First-principles data

| formula | space group | case | observed | theory | result |
|---|---|---|---|---|---|
| MgPb | R3̄m, #166 | - | - | DFT-r2SCAN | calculated density 7.39 g/cm³; ΔE vs. competing phases 48 meV per atom; cohesive energy (E_coh) 2.35 eV per atom; electronic DOS g(EF) 0.27 per eV per atom |
| Rb₃LuCl₆ | P2₁/c, #14 | - | - | r2SCAN+rVV10 | calculated density 3.30 g/cm³; cohesive energy (E_coh) 3.98 eV per atom |
| gamma-Na₂UF₆ | - | - | density 5.06 g/cm³ (γ, orthorhombic, X-ray diffraction) | r2SCAN+U | calculated density 5.30 g/cm³; ΔE vs. competing phases 12 meV per atom |
| BiCoO₃ (bismuth cobaltate) | Pnma, #62 | nonmagnetic calculation | - | r2SCAN+U | calculated density 9.61 g/cm³ |
| PON (phosphoryl nitride) | Cc, #9 | - | - | DFT-r2SCAN | calculated density 2.87 g/cm³; ΔE vs. competing phases 29 meV per atom; cohesive energy (E_coh) 4.93 eV per atom |
| Rb₂ZrF₆ (rubidium hexafluorozirconate) | Fm3̄m, #225 | - | - | DFT-r2SCAN | calculated density 3.65 g/cm³; cohesive energy (E_coh) 5.01 eV per atom |
| LiYGa | P6̄2m, #189 | - | - | DFT-PBE | calculated density 4.27 g/cm³; ΔE vs. competing phases 21 meV per atom; cohesive energy (E_coh) 3.23 eV per atom; electronic DOS g(EF) 0.87 per eV per atom |
| Sc3Ni2Si4 | P-62m | - | - | DFT-PBE | calculated density 4.23 g/cm³; ΔE vs. competing phases 92 meV per atom; cohesive energy (E_coh) 5.21 eV per atom; electronic DOS g(EF) 0.54 per eV per atom |